First-principles data

We ran HSE06 on a vanadium dopant on a Si site in 4H-SiC [P63mc] (4H polytype, charge 0, spin 1/2, on the quasi-cubic site of Si, about Cs symmetry, nucleus: Si with 4 C at 1.87 to 1.90 Å, 3.13 Å from the atom with the most spin, mean of 4 alike) (remark: the isotropic part lacks core polarization) and found that its ²⁹Si Fermi contact term is -23.2 MHz and its A_dip(²⁹Si) (A∥ = A_iso + 2A_dip) is -1.60 MHz.
We ran DD-PBE0 on HSE06 geometries on S on Si's site next to interstitial H in diamond cubic Si [Fd-3m] (charge 0, spin 1/2, about C3v symmetry, nucleus: Si with 4 Si at 2.36 to 2.37 Å, 5.91 Å from the atom with the most spin, mean of 6 alike) (remark: the cell is far too small for this state; the isotropic part lacks core polarization) and found that its ²⁹Si Fermi contact term is -15.6 MHz and its A_dip(²⁹Si) (A∥ = A_iso + 2A_dip) is -0.56 MHz.